Calculations on a Cs substitutional on Rb in KRbS [Pnma] (1 out of 8) with GW (G0W0@r2SCAN) yield a calculated largest energy gap near the Fermi level of 3.984 eV and a calculated E_gap (HOMO-LUMO) of 3.984 eV.

With LDA, we obtain for GaInSeTe [P3m1] a calculated minimum direct band gap of 0.342 eV.